Simulation summary

At the HSE06 hybrid DFT level, an osmium-on-titanium substitution (OsTi) in tetragonal strontium titanate (space group I4/mcm) (charge +1, spin 3/2, about C1 symmetry, nucleus: O with 1 Os at 1.93 Å, 1 Ti at 2.05 Å and 2 Sr at 2.66 to 2.76 Å, 1.93 Å from the atom with the most spin, mean of 2 alike) (remark: some of the distortion may be the host's own) shows an atomic p spin population ρ$_{p}$ (PAW sphere) of 0.108 electrons.
At the HSE06 hybrid DFT level, the carbon–zirconium complex (CO–ZrHf) in o-hafnium oxide (space group Pca2$_{1}$) (charge -1, spin 1/2, on the O site with 4 Hf at a mean 2.18 Å, about C1 symmetry, nucleus: O with 4 Hf at 2.12 to 2.27 Å, 2.53 Å from the atom with the most spin) (remark: this charge is never the stable one; the electron may be partly the host's own) shows an atomic p spin population ρ$_{p}$ (PAW sphere) of 0.049 electrons.
According to HSE06 hybrid DFT, the lanthanum–lanthanum complex (LaZr–LaZr) in m-zirconia (charge -1, spin 1/2, about C1 symmetry, nucleus: O with 3 Zr at 2.05 to 2.18 Å, 2.84 Å from the atom with the most spin) (remark: this charge is never the stable one) has an atomic p spin population ρ$_{p}$ (PAW sphere) of 0.025 electrons.
According to HSE06 hybrid DFT, the beryllium–beryllium complex (BeGa–BeGa) in β-gallium oxide (charge -1, spin 1/2, on the Ga site with 4 O at a mean 1.84 Å and the Ga site with 4 O at a mean 1.84 Å, about Cs symmetry, nucleus: Be with 4 O at 1.64 to 1.81 Å, part of the defect, 1.81 Å from the atom with the most spin, mean of 2 alike) has an atomic p spin population ρ$_{p}$ (PAW sphere) of -0.007 electrons.
At the HSE06 hybrid DFT level, a silicon-on-aluminum substitution (SiAl) in θ-alumina (space group C2/m) (charge 0, spin 1/2, on the Al site with 4 O at a mean 1.77 Å, about C1 symmetry, nucleus: O with 1 Si at 1.69 Å and 2 Al at 1.88 to 1.92 Å, 1.69 Å from the atom with the most spin) (remark: this charge is never the stable one) shows an atomic p spin population ρ$_{p}$ (PAW sphere) of 0.041 electrons.
At the HSE06 hybrid DFT level, the vacancy–hydrogen complex (V$_\text{B}$–H$_\text{i}$) in cubic boron nitride (charge +1, spin 3/2, about C3v symmetry, nucleus: N with 3 B at 1.53 Å, with the most spin, mean of 3 alike) (remark: a state with opposed spins is lower; not HSE06's ground state) shows an atomic p spin population ρ$_{p}$ (PAW sphere) of 0.499 electrons.
According to HSE06 hybrid DFT, C on O's site in bixbyite In2O3 (space group Ia-3) (charge +3, spin 1/2, about C1 symmetry, nucleus: O with 4 In at 2.16 to 2.24 Å, 3.35 Å from the atom with the most spin) (remark: this charge is never the stable one) has an atomic p spin population ρ$_{p}$ (PAW sphere) of 0.039 electrons.
At the HSE06 hybrid DFT level, an arsenic-on-germanium substitution (AsGe) in rutile germanium dioxide (space group P4$_{2}$/mnm) (charge 0, spin 1/2, about D2h symmetry, nucleus: O with 3 Ge at 1.87 to 1.91 Å, 4.42 Å from the atom with the most spin, mean of 8 alike) (remark: this charge is never the stable one) shows an atomic p spin population ρ$_{p}$ (PAW sphere) of 0.004 electrons.
At the HSE06 hybrid DFT level, Pt on Mg's site in MgO (space group Fm-3m) (charge 0, spin 1, about Oh symmetry, nucleus: O with 5 Mg at 2.02 to 2.12 Å and 1 Pt at 2.23 Å, 2.23 Å from the atom with the most spin, mean of 6 alike) shows an atomic p spin population ρ$_{p}$ (PAW sphere) of 0.085 electrons.
According to HSE06 hybrid DFT, the boron–calcium complex (BAl–CaAl) in wurtzite aluminum nitride (charge +1, spin 1, about C1 symmetry, nucleus: N with 3 Al at 1.88 to 1.95 Å and 1 Ca at 2.92 Å, with the most spin) has an atomic p spin population ρ$_{p}$ (PAW sphere) of 0.520 electrons.
At the HSE06 hybrid DFT level, the aluminum–vacancy complex (AlSi–VO) in zircon-type hafnium silicate (charge 0, spin 1/2, about Cs symmetry, nucleus: O with 1 Al at 1.72 Å and 2 Hf at 2.04 to 2.20 Å, 1.72 Å from the atom with the most spin, mean of 2 alike) shows an atomic p spin population ρ$_{p}$ (PAW sphere) of 0.017 electrons.